DFT results

Formula, Space group, System, Method, Remark, ¹⁷O A-tensor eigenvalue of smallest magnitude [MHz], ¹⁷O A-tensor eigenvalue of intermediate magnitude [MHz], Oxygen-17 hyperfine interaction tensor eigenvalue farthest from zero [MHz], A_iso^core(¹⁷O) [MHz]
polar orthorhombic hafnium(IV) oxide, Pca21, "zirconium-tantalum pair (ZrHf–TaHf), charge -1, spin 1, about C1 symmetry, nucleus: O with 2 Hf at 2.08 to 2.09 Å and 1 Ta at 2.12 Å, 2.12 Å from the atom with the most spin", HSE, the electron may be partly the host's own, 1.69, 3.38, 6.23, 0.42